Compound & Symmetry & System & Theory & Remark & Result \\
\hline
InGaZnO4 (indium gallium zinc oxide) & No. 10 & Tc at the Ga position, cation-ordered structure, lowest-energy configuration for each charge state & HSE06 hybrid DFT & the supercell may bias an open shell's anisotropy; not checked against measurements & change in defect formation energy at -1.5% volumetric strain under hydrostatic deformation, charge state +2, Fermi level at the VBM 159 meV; change in defect formation energy at +1.5% volumetric strain under hydrostatic deformation, charge state +2, Fermi level at the VBM -153 meV; formation enthalpy change of the defect in charge state +2 with -2% equibiaxial strain in the (001) plane, Fermi energy at the valence-band edge -132 meV; formation enthalpy change of the defect in charge state +2 with +2% equibiaxial strain in the (001) plane, Fermi energy at the valence-band edge 119 meV; formation energy relative to the unstrained crystal at -1% strain under [100] uniaxial stress, charge +2, Fermi energy at the valence band edge -2 meV; formation energy relative to the unstrained crystal at +1% strain under [100] uniaxial stress, charge +2, Fermi energy at the valence band edge -1 meV \\
diamond-cubic germanium & No. 227 & vacancy, ground-state configuration in each charge state & HSE06 hybrid DFT & the spin is unsure & formation energy relative to the unstrained crystal at -1.5% hydrostatic volume strain, defect charge 0 -156 meV; formation energy relative to the unstrained crystal at +1.5% hydrostatic volume strain, defect charge 0 132 meV; change in defect formation energy at -2% biaxial strain in the (001) plane, most favorable orientation, charge state 0 -712 meV; change in defect formation energy at +2% biaxial strain in the (001) plane, most favorable orientation, charge state 0 28 meV; formation enthalpy change of the defect in charge state 0 with uniaxial loading along [110] to -1% strain, preferred orientation -158 meV; formation enthalpy change of the defect in charge state 0 with uniaxial loading along [110] to +1% strain, preferred orientation 9 meV \\
bixbyite yttrium(III) oxide & - & O vacancy defect, ground-state configuration in each charge state & HSE06 hybrid DFT & the supercell may bias an open shell's anisotropy; not checked against measurements & change in defect formation energy at -1.5% volumetric strain under hydrostatic deformation, charge state +1, Fermi level at the VBM 10 meV; change in defect formation energy at +1.5% volumetric strain under hydrostatic deformation, charge state +1, Fermi level at the VBM -16 meV; formation energy shift for q = +1 at EF = EV under -2% in-plane biaxial strain on (001), energetically preferred orientation 25 meV; formation energy shift for q = +1 at EF = EV under +2% in-plane biaxial strain on (001), energetically preferred orientation 11 meV; formation energy at -1% strain under [110] uniaxial stress relative to the unstrained crystal, charge state +1, energetically most favourable orientation, Fermi level at the valence band maximum -5 meV; formation energy at +1% strain under [110] uniaxial stress relative to the unstrained crystal, charge state +1, energetically most favourable orientation, Fermi level at the valence band maximum -8 meV \\
diamond cubic elemental silicon & - & Zn-Na pair (Zn_Si–Na_i), ground-state configuration in each charge state & HSE06 hybrid DFT & - & formation energy relative to the unstrained crystal at -1.5% hydrostatic volume strain, defect charge 0 161 meV; formation energy relative to the unstrained crystal at +1.5% hydrostatic volume strain, defect charge 0 -160 meV; change in defect formation energy at -2% biaxial strain in the (001) plane, most favorable orientation, charge state 0 213 meV; change in defect formation energy at +2% biaxial strain in the (001) plane, most favorable orientation, charge state 0 -308 meV; formation enthalpy change of the defect in charge state 0 with uniaxial loading along [110] to -1% strain, preferred orientation 24 meV; formation enthalpy change of the defect in charge state 0 with uniaxial loading along [110] to +1% strain, preferred orientation -85 meV \\
zincite (zinc(II) oxide) & - & N-N pair (N_O–N_O), ground-state configuration in each charge state & HSE06 hybrid DFT & not checked against measurements & change in defect formation energy at -1.5% volumetric strain under hydrostatic deformation, charge state -1, Fermi level at the VBM 10 meV; change in defect formation energy at +1.5% volumetric strain under hydrostatic deformation, charge state -1, Fermi level at the VBM -12 meV; formation enthalpy change of the defect in charge state -1 with -2% equibiaxial strain in the (001) plane, Fermi energy at the valence-band edge 48 meV; formation enthalpy change of the defect in charge state -1 with +2% equibiaxial strain in the (001) plane, Fermi energy at the valence-band edge -52 meV; formation energy at -1% strain under [100] uniaxial stress relative to the unstrained crystal, charge state -1, energetically most favourable orientation, Fermi level at the valence band maximum -13 meV; formation energy at +1% strain under [100] uniaxial stress relative to the unstrained crystal, charge state -1, energetically most favourable orientation, Fermi level at the valence band maximum -29 meV \\
beta-Ga2O3 & C2/m & C on O's site next to interstitial H, in its lowest form at each charge & HSE06 hybrid DFT & not checked against measurements & change in defect formation energy at -1.5% volumetric strain under hydrostatic deformation, charge state +3, Fermi level at the VBM 150 meV; change in defect formation energy at +1.5% volumetric strain under hydrostatic deformation, charge state +3, Fermi level at the VBM -155 meV; formation enthalpy change of the defect in charge state +3 with -2% equibiaxial strain in the (001) plane, Fermi energy at the valence-band edge 8 meV; formation enthalpy change of the defect in charge state +3 with +2% equibiaxial strain in the (001) plane, Fermi energy at the valence-band edge 256 meV; formation energy relative to the unstrained crystal at -1% strain under [100] uniaxial stress, charge +3, Fermi energy at the valence band edge -112 meV; formation energy relative to the unstrained crystal at +1% strain under [100] uniaxial stress, charge +3, Fermi energy at the valence band edge 116 meV \\
monoclinic HfO2 & P21/c & F on O's site next to F on O's site, in its lowest form at each charge & HSE06 hybrid DFT & not checked against measurements & formation energy relative to the unstrained crystal at -1.5% hydrostatic volume strain, defect charge 0 -54 meV; formation energy relative to the unstrained crystal at +1.5% hydrostatic volume strain, defect charge 0 50 meV; ΔE_form (-2% biaxial strain, (001) plane, q = 0) -80 meV; ΔE_form (+2% biaxial strain, (001) plane, q = 0) 66 meV; ΔEf (q = 0) at -1% strain under uniaxial stress along [100] -84 meV; ΔEf (q = 0) at +1% strain under uniaxial stress along [100] 82 meV \\
Cu & Fm-3m & Co on Cu's site & DFT (PBEsol) & this method missed its lab check & formation energy relative to the unstrained crystal at -1.5% hydrostatic volume strain -19 meV; formation energy relative to the unstrained crystal at +1.5% hydrostatic volume strain 18 meV; ΔEf at -2% biaxial strain in the (111) plane -33 meV; ΔEf at +2% biaxial strain in the (111) plane 32 meV; change in defect formation energy at -1% strain under uniaxial stress along [100] -3 meV; change in defect formation energy at +1% strain under uniaxial stress along [100] 2 meV \\
bixbyite indium sesquioxide & No. 206 & F in an interstitial position, ground-state configuration in each charge state & HSE06 hybrid DFT & not checked against measurements & change in defect formation energy at -1.5% volumetric strain under hydrostatic deformation, charge state -1, Fermi level at the VBM 111 meV; change in defect formation energy at +1.5% volumetric strain under hydrostatic deformation, charge state -1, Fermi level at the VBM -108 meV; formation energy shift for q = -1 at EF = EV under -2% in-plane biaxial strain on (001), energetically preferred orientation 146 meV; formation energy shift for q = -1 at EF = EV under +2% in-plane biaxial strain on (001), energetically preferred orientation -149 meV; formation energy at -1% strain under [110] uniaxial stress relative to the unstrained crystal, charge state -1, energetically most favourable orientation, Fermi level at the valence band maximum 2 meV; formation energy at +1% strain under [110] uniaxial stress relative to the unstrained crystal, charge state -1, energetically most favourable orientation, Fermi level at the valence band maximum -46 meV \\
alpha-Al2O3 & R-3c & Pd on Al's site, in its lowest form at each charge & HSE06 hybrid DFT & not checked against measurements & change in defect formation energy at -1.5% volumetric strain under hydrostatic deformation, charge state +1, Fermi level at the VBM 128 meV; change in defect formation energy at +1.5% volumetric strain under hydrostatic deformation, charge state +1, Fermi level at the VBM -123 meV; formation enthalpy change of the defect in charge state +1 with -2% equibiaxial strain in the (001) plane, Fermi energy at the valence-band edge 324 meV; formation enthalpy change of the defect in charge state +1 with +2% equibiaxial strain in the (001) plane, Fermi energy at the valence-band edge -112 meV; formation energy at -1% strain under [100] uniaxial stress relative to the unstrained crystal, charge state +1, energetically most favourable orientation, Fermi level at the valence band maximum 58 meV; formation energy at +1% strain under [100] uniaxial stress relative to the unstrained crystal, charge state +1, energetically most favourable orientation, Fermi level at the valence band maximum -18 meV \\
HfZrO4 & Pc & Ti on Hf's site next to interstitial H, an ordered alloy, in its lowest form at each charge & HSE06 hybrid DFT & the supercell may bias an open shell's anisotropy; not checked against measurements & formation energy relative to the unstrained crystal at -1.5% hydrostatic volume strain, defect charge 0 -10 meV; formation energy relative to the unstrained crystal at +1.5% hydrostatic volume strain, defect charge 0 0 meV; ΔE_form (-2% biaxial strain, (001) plane, q = 0) -78 meV; ΔE_form (+2% biaxial strain, (001) plane, q = 0) 7 meV; ΔEf (q = 0) at -1% strain under uniaxial stress along [100] -9 meV; ΔEf (q = 0) at +1% strain under uniaxial stress along [100] 5 meV \\
zinc-blende aluminium arsenide & No. 216 & Al vacancy defect, ground-state configuration in each charge state & HSE06 hybrid DFT & the same atoms are lower as another defect; the spin is unsure; not checked against measurements & change in defect formation energy at -1.5% volumetric strain under hydrostatic deformation, charge state +1, Fermi level at the VBM 27 meV; change in defect formation energy at +1.5% volumetric strain under hydrostatic deformation, charge state +1, Fermi level at the VBM -49 meV; formation energy shift for q = +1 at EF = EV under +2% in-plane biaxial strain on (001), energetically preferred orientation -16 meV; formation energy at -1% strain under [110] uniaxial stress relative to the unstrained crystal, charge state +1, energetically most favourable orientation, Fermi level at the valence band maximum 58 meV; formation energy at +1% strain under [110] uniaxial stress relative to the unstrained crystal, charge state +1, energetically most favourable orientation, Fermi level at the valence band maximum 1 meV \\
hexagonal La2O3 & P-3m1 & F on O's site next to a vacancy of La, in its lowest form at each charge & HSE06 hybrid DFT & a charge isn't stable at this strain; not checked against measurements & change in defect formation energy at -1.5% volumetric strain under hydrostatic deformation, charge state -4, Fermi level at the VBM 139 meV \\
cubic boron nitride & - & C-vacancy pair (C_B–Vac_N), ground-state configuration in each charge state & HSE06 hybrid DFT & the pair may not be bound; not checked against measurements & change in defect formation energy at -1.5% volumetric strain under hydrostatic deformation, charge state +2, Fermi level at the VBM -9 meV; change in defect formation energy at +1.5% volumetric strain under hydrostatic deformation, charge state +2, Fermi level at the VBM -1 meV; formation energy shift for q = +2 at EF = EV under -2% in-plane biaxial strain on (001), energetically preferred orientation 145 meV; formation energy shift for q = +2 at EF = EV under +2% in-plane biaxial strain on (001), energetically preferred orientation 322 meV; formation energy at -1% strain under [110] uniaxial stress relative to the unstrained crystal, charge state +2, energetically most favourable orientation, Fermi level at the valence band maximum 88 meV; formation energy at +1% strain under [110] uniaxial stress relative to the unstrained crystal, charge state +2, energetically most favourable orientation, Fermi level at the valence band maximum 83 meV \\
MgO (magnesia) & No. 225 & F-N pair (F_O–N_O), ground-state configuration in each charge state & HSE06 hybrid DFT & the supercell may bias an open shell's anisotropy; not checked against measurements & change in defect formation energy at -1.5% volumetric strain under hydrostatic deformation, charge state +1, Fermi level at the VBM 79 meV; change in defect formation energy at +1.5% volumetric strain under hydrostatic deformation, charge state +1, Fermi level at the VBM -79 meV; formation energy shift for q = +1 at EF = EV under -2% in-plane biaxial strain on (001), energetically preferred orientation 174 meV; formation energy shift for q = +1 at EF = EV under +2% in-plane biaxial strain on (001), energetically preferred orientation -129 meV; formation energy at -1% strain under [110] uniaxial stress relative to the unstrained crystal, charge state +1, energetically most favourable orientation, Fermi level at the valence band maximum 40 meV; formation energy at +1% strain under [110] uniaxial stress relative to the unstrained crystal, charge state +1, energetically most favourable orientation, Fermi level at the valence band maximum -17 meV \\
rutile stannic oxide & - & H in an interstitial position, ground-state configuration in each charge state & HSE06 hybrid DFT & not checked against measurements & change in defect formation energy at -1.5% volumetric strain under hydrostatic deformation, charge state +1, Fermi level at the VBM 40 meV; change in defect formation energy at +1.5% volumetric strain under hydrostatic deformation, charge state +1, Fermi level at the VBM -41 meV; formation enthalpy change of the defect in charge state +1 with -2% equibiaxial strain in the (001) plane, Fermi energy at the valence-band edge 55 meV; formation enthalpy change of the defect in charge state +1 with +2% equibiaxial strain in the (001) plane, Fermi energy at the valence-band edge -77 meV; formation energy at -1% strain under [100] uniaxial stress relative to the unstrained crystal, charge state +1, energetically most favourable orientation, Fermi level at the valence band maximum -25 meV; formation energy at +1% strain under [100] uniaxial stress relative to the unstrained crystal, charge state +1, energetically most favourable orientation, Fermi level at the valence band maximum -37 meV \\
monoclinic zirconium oxide & - & oxygen divacancy (Vac_O–Vac_O), ground-state configuration in each charge state & HSE06 hybrid DFT & the supercell may bias an open shell's anisotropy; not checked against measurements & change in defect formation energy at -1.5% volumetric strain under hydrostatic deformation, charge state -1, Fermi level at the VBM -21 meV; change in defect formation energy at +1.5% volumetric strain under hydrostatic deformation, charge state -1, Fermi level at the VBM 24 meV; formation enthalpy change of the defect in charge state -1 with -2% equibiaxial strain in the (001) plane, Fermi energy at the valence-band edge 114 meV; formation enthalpy change of the defect in charge state -1 with +2% equibiaxial strain in the (001) plane, Fermi energy at the valence-band edge -137 meV; formation energy relative to the unstrained crystal at -1% strain under [100] uniaxial stress, charge -1, Fermi energy at the valence band edge 54 meV; formation energy relative to the unstrained crystal at +1% strain under [100] uniaxial stress, charge -1, Fermi energy at the valence band edge -59 meV \\
bromellite (beryllia) & - & Be vacancy defect, ground-state configuration in each charge state & HSE06 hybrid DFT & not checked against measurements & change in defect formation energy at -1.5% volumetric strain under hydrostatic deformation, charge state -1, Fermi level at the VBM 71 meV; change in defect formation energy at +1.5% volumetric strain under hydrostatic deformation, charge state -1, Fermi level at the VBM -79 meV; formation enthalpy change of the defect in charge state -1 with -2% equibiaxial strain in the (001) plane, Fermi energy at the valence-band edge 238 meV; formation enthalpy change of the defect in charge state -1 with +2% equibiaxial strain in the (001) plane, Fermi energy at the valence-band edge -402 meV; formation energy at -1% strain under [100] uniaxial stress relative to the unstrained crystal, charge state -1, energetically most favourable orientation, Fermi level at the valence band maximum 53 meV; formation energy at +1% strain under [100] uniaxial stress relative to the unstrained crystal, charge state -1, energetically most favourable orientation, Fermi level at the valence band maximum -75 meV \\
rock-salt TaC & Fm-3m & Ge on Ta's site & DFT (PBEsol) & not checked against measurements & formation energy relative to the unstrained crystal at -1.5% hydrostatic volume strain 4 meV; formation energy relative to the unstrained crystal at +1.5% hydrostatic volume strain -14 meV; ΔEf at -2% biaxial strain in the (001) plane -30 meV; ΔEf at +2% biaxial strain in the (001) plane -53 meV; change in defect formation energy at -1% strain under uniaxial stress along [100] 1 meV; change in defect formation energy at +1% strain under uniaxial stress along [100] -9 meV \\
Rh (metallic rhodium) & No. 225 & Pt on a lattice site & DFT (PBEsol) & this method missed its lab check & formation energy relative to the unstrained crystal at -1.5% hydrostatic volume strain 43 meV; formation energy relative to the unstrained crystal at +1.5% hydrostatic volume strain -40 meV; ΔEf at -2% biaxial strain in the (111) plane 87 meV; ΔEf at +2% biaxial strain in the (111) plane -76 meV; change in defect formation energy at -1% strain under uniaxial stress along [100] 11 meV; change in defect formation energy at +1% strain under uniaxial stress along [100] -10 meV \\
zinc-blende Si0.5Ge0.5 & No. 216 & Mn in an interstitial position, chemically ordered alloy, most stable configuration at every charge state & HSE06 hybrid DFT & the spin is unsure; not checked against measurements & formation energy relative to the unstrained crystal at -1.5% hydrostatic volume strain, defect charge 0 48 meV; formation energy relative to the unstrained crystal at +1.5% hydrostatic volume strain, defect charge 0 -46 meV; change in defect formation energy at -2% biaxial strain in the (001) plane, most favorable orientation, charge state 0 36 meV; formation enthalpy change of the defect in charge state 0 with uniaxial loading along [110] to -1% strain, preferred orientation 8 meV; formation enthalpy change of the defect in charge state 0 with uniaxial loading along [110] to +1% strain, preferred orientation -41 meV \\
alpha-quartz silicon dioxide & No. 154 & N-Cu pair (N_O–Cu_i), ground-state configuration in each charge state & HSE06 hybrid DFT & not checked against measurements & formation energy relative to the unstrained crystal at -1.5% hydrostatic volume strain, defect charge 0 55 meV; formation energy relative to the unstrained crystal at +1.5% hydrostatic volume strain, defect charge 0 -53 meV; ΔE_form (-2% biaxial strain, (001) plane, q = 0) 166 meV; ΔE_form (+2% biaxial strain, (001) plane, q = 0) -149 meV; formation enthalpy change of the defect in charge state 0 with uniaxial loading along [100] to -1% strain, preferred orientation 35 meV; formation enthalpy change of the defect in charge state 0 with uniaxial loading along [100] to +1% strain, preferred orientation -40 meV \\
diamond (carbon) & - & Co on a lattice site, ground-state configuration in each charge state & HSE06 hybrid DFT & a doubtful electronic state & change in defect formation energy at -1.5% volumetric strain under hydrostatic deformation, charge state -1, Fermi level at the VBM 384 meV; change in defect formation energy at +1.5% volumetric strain under hydrostatic deformation, charge state -1, Fermi level at the VBM -376 meV; formation energy shift for q = -1 at EF = EV under -2% in-plane biaxial strain on (001), energetically preferred orientation 661 meV; formation energy shift for q = -1 at EF = EV under +2% in-plane biaxial strain on (001), energetically preferred orientation -1350 meV; formation energy at -1% strain under [110] uniaxial stress relative to the unstrained crystal, charge state -1, energetically most favourable orientation, Fermi level at the valence band maximum 97 meV; formation energy at +1% strain under [110] uniaxial stress relative to the unstrained crystal, charge state -1, energetically most favourable orientation, Fermi level at the valence band maximum -331 meV \\
4H-SiC & P63mc & interstitial Ru, in its lowest form at each charge & HSE06 hybrid DFT & not checked against measurements & change in defect formation energy at -1.5% volumetric strain under hydrostatic deformation, charge state -1, Fermi level at the VBM 398 meV; change in defect formation energy at +1.5% volumetric strain under hydrostatic deformation, charge state -1, Fermi level at the VBM -383 meV; formation enthalpy change of the defect in charge state -1 with -2% equibiaxial strain in the (001) plane, Fermi energy at the valence-band edge 896 meV; formation enthalpy change of the defect in charge state -1 with +2% equibiaxial strain in the (001) plane, Fermi energy at the valence-band edge -1066 meV; formation energy at -1% strain under [100] uniaxial stress relative to the unstrained crystal, charge state -1, energetically most favourable orientation, Fermi level at the valence band maximum 81 meV; formation energy at +1% strain under [100] uniaxial stress relative to the unstrained crystal, charge state -1, energetically most favourable orientation, Fermi level at the valence band maximum -265 meV \\
CuAu-I ordered In0.5Ga0.5As & - & Ga vacancy defect, chemically ordered alloy, most stable configuration at every charge state & HSE06 hybrid DFT & not checked against measurements & change in defect formation energy at -1.5% volumetric strain under hydrostatic deformation, charge state -3, Fermi level at the VBM -92 meV; formation enthalpy change of the defect in charge state -3 with -2% equibiaxial strain in the (001) plane, Fermi energy at the valence-band edge -326 meV; change in defect formation energy at -1% strain under uniaxial stress along [100] of the tetragonal cell for charge state -3, most favorable orientation, Fermi level at the VBM -186 meV; change in defect formation energy at +1% strain under uniaxial stress along [100] of the tetragonal cell for charge state -3, most favorable orientation, Fermi level at the VBM -50 meV \\
bixbyite scandium(III) oxide & - & vacancy-H pair (Vac_Sc–H_i), ground-state configuration in each charge state & HSE06 hybrid DFT & the pair may not be bound; not checked against measurements & change in defect formation energy at -1.5% volumetric strain under hydrostatic deformation, charge state -4, Fermi level at the VBM 278 meV; change in defect formation energy at +1.5% volumetric strain under hydrostatic deformation, charge state -4, Fermi level at the VBM -288 meV; formation energy shift for q = -4 at EF = EV under -2% in-plane biaxial strain on (001), energetically preferred orientation 107 meV; formation energy shift for q = -4 at EF = EV under +2% in-plane biaxial strain on (001), energetically preferred orientation -833 meV; formation energy at -1% strain under [110] uniaxial stress relative to the unstrained crystal, charge state -4, energetically most favourable orientation, Fermi level at the valence band maximum -12 meV; formation energy at +1% strain under [110] uniaxial stress relative to the unstrained crystal, charge state -4, energetically most favourable orientation, Fermi level at the valence band maximum -184 meV \\
fcc cobalt metal & - & Ir on a lattice site & RPBE & this method missed its lab check & formation energy relative to the unstrained crystal at -1.5% hydrostatic volume strain 82 meV; formation energy relative to the unstrained crystal at +1.5% hydrostatic volume strain -76 meV; ΔEf at -2% biaxial strain in the (111) plane 180 meV; ΔEf at +2% biaxial strain in the (111) plane -137 meV; change in defect formation energy at -1% strain under uniaxial stress along [100] 15 meV; change in defect formation energy at +1% strain under uniaxial stress along [100] -13 meV \\
zinc-blende indium(III) phosphide & No. 216 & Si at the In position, ground-state configuration in each charge state & HSE06 hybrid DFT & - & change in defect formation energy at -1.5% volumetric strain under hydrostatic deformation, charge state +1, Fermi level at the VBM -104 meV; change in defect formation energy at +1.5% volumetric strain under hydrostatic deformation, charge state +1, Fermi level at the VBM 100 meV; formation enthalpy change of the defect in charge state +1 with -2% equibiaxial strain in the (001) plane, Fermi energy at the valence-band edge -54 meV; formation enthalpy change of the defect in charge state +1 with +2% equibiaxial strain in the (001) plane, Fermi energy at the valence-band edge 252 meV; formation energy relative to the unstrained crystal at -1% strain under [110] uniaxial stress, charge +1, Fermi energy at the valence band edge 20 meV; formation energy relative to the unstrained crystal at +1% strain under [110] uniaxial stress, charge +1, Fermi energy at the valence band edge 63 meV \\
B2 nickel monoaluminide & - & Zr at the Ni position & DFT (PBEsol) & not checked against measurements & formation energy relative to the unstrained crystal at -1.5% hydrostatic volume strain 268 meV; formation energy relative to the unstrained crystal at +1.5% hydrostatic volume strain -260 meV; ΔEf at -2% biaxial strain in the (001) plane 113 meV; ΔEf at +2% biaxial strain in the (001) plane -377 meV; change in defect formation energy at -1% strain under uniaxial stress along [100] 22 meV; change in defect formation energy at +1% strain under uniaxial stress along [100] -52 meV \\
alpha-gallium(III) nitride & - & Ru at the Ga position, ground-state configuration in each charge state & HSE06 hybrid DFT & the spin is unsure; not checked against measurements & change in defect formation energy at -1.5% volumetric strain under hydrostatic deformation, charge state -1, Fermi level at the VBM 135 meV; change in defect formation energy at +1.5% volumetric strain under hydrostatic deformation, charge state -1, Fermi level at the VBM -132 meV; formation enthalpy change of the defect in charge state -1 with -2% equibiaxial strain in the (001) plane, Fermi energy at the valence-band edge 161 meV; formation enthalpy change of the defect in charge state -1 with +2% equibiaxial strain in the (001) plane, Fermi energy at the valence-band edge -355 meV; formation energy at -1% strain under [100] uniaxial stress relative to the unstrained crystal, charge state -1, energetically most favourable orientation, Fermi level at the valence band maximum -18 meV; formation energy at +1% strain under [100] uniaxial stress relative to the unstrained crystal, charge state -1, energetically most favourable orientation, Fermi level at the valence band maximum -79 meV \\
rock-salt TiN & Fm-3m & Sc on Ti's site & DFT (PBEsol) & not checked against measurements & formation energy relative to the unstrained crystal at -1.5% hydrostatic volume strain 86 meV; formation energy relative to the unstrained crystal at +1.5% hydrostatic volume strain -84 meV; ΔEf at -2% biaxial strain in the (001) plane 193 meV; ΔEf at +2% biaxial strain in the (001) plane -170 meV; change in defect formation energy at -1% strain under uniaxial stress along [100] 40 meV; change in defect formation energy at +1% strain under uniaxial stress along [100] -36 meV \\
α-elemental iron & - & Li on a lattice site & RPBE & this method missed its lab check & formation energy relative to the unstrained crystal at -1.5% hydrostatic volume strain 19 meV; formation energy relative to the unstrained crystal at +1.5% hydrostatic volume strain -26 meV; ΔEf at -2% biaxial strain in the (110) plane 20 meV; ΔEf at +2% biaxial strain in the (110) plane -44 meV; change in defect formation energy at -1% strain under uniaxial stress along [100] 2 meV; change in defect formation energy at +1% strain under uniaxial stress along [100] -6 meV \\